DFT results

| Formula | Space group | Functional | K_0 [GPa] |
|---|---|---|---|
| monoclinic Cs5HBrF3 | Cm | DFT-PBEsol | 13 |
| monoclinic bismuth orthoniobate | C2/c | MACE-MPA-0 (machine-learned potential) | 129 |
| rhombohedral TaLaSr2O6 | R-3 | CAM-B3LYP | 131 |
| orthorhombic ZnHgCdS3 | Imm2 | DFT-PBEsol | 66 |
| tetragonal CdSr2Se2F2 | P-4m2 | DFT-PBEsol | 55 |
| cubic MoW3 | Pm-3n | PET-OMAD-S (machine-learned potential) | 294 |
| LiCdBiF6 | P3 | DFT-PBEsol | 79 |
| rhombohedral Y2GeS | R-3m | PET-OMat-S (machine-learned potential) | 70 |
| rhombohedral PtCa2B | R3m | DFT-PBEsol | 46 |
| monoclinic Hg3CdF8 | Pm | DFT-PBEsol | 59 |
| tetragonal GaAuTe2 | I-42d | DFT-PBEsol | 55 |
| tetragonal Zn2Pt6VNb3 | I4mm | DFT-PBEsol | 234 |